Experiment gives PdCl2 (phase not stated) a cohesive energy of 2.83 eV per atom (heats of formation). Experiment gives PdCl2 (rhombic, Pnnm) a density of 4 g/cm³. PdCl2 in C2/m was studied in r²SCAN+rVV10, where its density equals 4.34 g cm⁻³, its energy relative to competing phases equals 39 meV/atom and its E<sub>coh</sub> equals 3.01 eV atom⁻¹.
Within DFT-r2SCAN, trigonal CsCd<sub>4</sub>S<sub>4</sub>Br in P3m1 is found to have a density of 4.63 g cm⁻³, an energy relative to competing phases of 77 meV/atom and an E<sub>coh</sub> of 2.78 eV atom⁻¹.
In experiments on KCuO (KAgO type, I-4m2), the density is 3.27 g/cm³ (directly measured density). Within DFT-PBE, KCuO in Cmcm is found to have a density of 2.94 g cm⁻³ and an E<sub>coh</sub> of 3.48 eV atom⁻¹.
trigonal RbCrMo<sub>2</sub>O<sub>8</sub> in P-3 was studied in r²SCAN+rVV10, where its density equals 4.01 g cm⁻³, its energy relative to competing phases equals -4 meV/atom and its E<sub>coh</sub> equals 5.55 eV atom⁻¹.
Within DFT-r2SCAN, orthorhombic Na<sub>2</sub>ZrS<sub>3</sub> in Imm2 is found to have a density of 3.06 g cm⁻³ and an E<sub>coh</sub> of 4.45 eV atom⁻¹.
Th3Al2C2 in I4/mmm was studied in DFT-r2SCAN, where its density equals 8.71 g cm⁻³, its energy relative to competing phases equals -2 meV/atom, its E<sub>coh</sub> equals 6.20 eV atom⁻¹ and its density of states at the Fermi level equals 0.30 per eV per atom.
Experimentally, Zr2Al3C4 (P63mc) has a density of 4.73 g/cm³ (ceramic). hexagonal Zr<sub>2</sub>Al<sub>3</sub>C<sub>4</sub> in P-6m2 was studied in DFT-r2SCAN, where its density equals 4.71 g cm⁻³, its energy relative to competing phases equals 159 meV/atom, its E<sub>coh</sub> equals 6.30 eV atom⁻¹ and its density of states at the Fermi level equals 0.18 per eV per atom.
orthorhombic CaB<sub>2</sub>C<sub>6</sub> in Amm2 was studied in DFT-r2SCAN, where its density equals 2.16 g cm⁻³, its energy relative to competing phases equals 49 meV/atom and its E<sub>coh</sub> equals 6.88 eV atom⁻¹.